First-principles data

Task: estimate the rMS-RPBEl result for intermetallic Mg₂Y₃Lu in P4/mmm, No. 123.
Answer: average volume per atom 29 Å3/atom